Crystal & Symmetry & Case & Method & Remark & Result \\
\hline
boron carbide & Cm, monoclinic & interstitial Pd atom (Pd_i), using elemental reference phases for the atomic chemical potentials & rev-vdW-DF2 with HSE06 band edges & a lower state may be missing; not checked against measurements & formation energy for E_F in the middle of the band gap 5.41 eV; favoured charge state with the Fermi energy at the middle of the band gap 0.00 e \\
H3PO4-promoted hydrolysis of the Si-O linkage of Si(OH)3-OH in water & - & 3 extra explicit H2O, [etchant] = 1 M, second alternative to the lowest path found, associative & LC-ωPBE-D3(BJ)/SMD//B3LYP-D4 & this method missed its lab check & Gibbs free energy of activation ΔG‡ at 25 °C for the greatest climb from the reactants or any previously reached minimum 77.4 kJ mol⁻¹ \\